DFT results

According to DFT (LDA), a parallel-oriented WS2 bilayer during a lateral shift of its top layer from AbA BcB to AbA CaC stacking (+1% equibiaxial strain, bottom-up stacking notation, uppercase anions) (remark: the same calculation in r2SCAN+rVV10 missed its lab check) has a shear domain wall thickness in the FK model of 3.79 nm.

At the r²SCAN+rVV10 level, a parallel bilayer of MoSi2N4 sliding from AbBcBbA BcCaCcB to AbBcBbA CaAbAaC stacking (sites lettered from the bottom, anions in capitals) (remark: this method missed its lab check) shows a shear domain wall thickness in the FK model of 7.20 nm.

According to optB86b-vdW, a parallel H-MoTe2 homobilayer along the lateral displacement pathway from AbA BcB to AbA CaC (-4% equibiaxial strain, bottom-up stacking notation, uppercase anions) (remark: the same calculation in r2SCAN+rVV10 missed its lab check; sensitive to the choice of valence shells) has a shear domain wall thickness in the FK model of 4.06 nm.

According to rev-vdW-DF2, a bilayer of α-In2Se3 (fourfold side up) on α-In2Se3 (fourfold side down) sliding from AbBcA BaCcB to AbBcA CbAaC stacking (at -1% biaxial strain, sites lettered from the bottom, anions in capitals) (remark: the same calculation in r2SCAN+rVV10 missed its lab check; a layer's own planes slip at some shifts, so it may keep its form only by symmetry; sensitive to the choice of valence shells) has a shear domain wall thickness in the FK model of 3.30 nm.

At the optB86b-vdW level, a parallel-oriented WSe2 bilayer during a lateral shift of its top layer from AbA BcB to AbA CaC stacking (vertical pressure P_z = 8 GPa, site labels in bottom-up order, uppercase anions) (remark: the same calculation in r2SCAN+rVV10 missed its lab check; sensitive to the choice of valence shells) shows a shear domain wall thickness in the FK model of 2.06 nm.

At the r²SCAN+rVV10 level, a SnSe2 bilayer with antiparallel layers shifting laterally from AbC AcB to AbC BaC stacking order (vertical pressure P_z = 4 GPa, site labels in bottom-up order, uppercase anions) (remark: this method missed its lab check) shows a shear domain wall thickness in the FK model of 2.04 nm.

At the optB86b-vdW level, a 0°-aligned InSe bilayer with one layer shifting laterally from AbbA BccB to AbbA CaaC registry (stacking sequence read from the bottom up, capital letters denote anions) (remark: the same calculation in r2SCAN+rVV10 missed its lab check; sensitive to the choice of valence shells) shows a shear domain wall thickness in the FK model of 3.36 nm.

According to rev-vdW-DF2, R-type 2L-BN in a sliding-induced stacking transition from Ab Bc to Ab Ca (vertical pressure P_z = 0.5 GPa, site labels in bottom-up order, uppercase anions) (remark: the same calculation in r2SCAN+rVV10 missed its lab check; sensitive to the choice of valence shells) has a shear domain wall thickness in the FK model of 6.46 nm.

At the rev-vdW-DF2 level, an antiparallel bilayer of SnS2 sliding from AbC AcB to AbC BaC stacking (sites lettered from the bottom, anions in capitals) (remark: the same calculation in r2SCAN+rVV10 missed its lab check; sensitive to the choice of valence shells) shows a shear domain wall thickness in the FK model of 3.43 nm.

According to rev-vdW-DF2, a bilayer of WSSe (Se-W-S from the bottom) on WSSe (S-W-Se from the bottom) sliding from AbA BcB to AbA CaC stacking (stacking sequence read from the bottom up, capital letters denote anions) (remark: the same calculation in r2SCAN+rVV10 missed its lab check; sensitive to the choice of valence shells) has a shear domain wall thickness in the FK model of 4.35 nm.

At the optB86b-vdW level, a HfSe2 bilayer with antiparallel layers shifting laterally from AbC AcB to AbC BaC stacking order (stacking sequence read from the bottom up, capital letters denote anions) (remark: the same calculation in r2SCAN+rVV10 missed its lab check; sensitive to the choice of valence shells) shows a shear domain wall thickness in the FK model of 4.47 nm.